Calculated properties

Cu2Rh4B3 (Amm2, No. 38) / r2SCAN / density of states within about 0.4 eV of the Fermi level: 0.291 states/eV per atom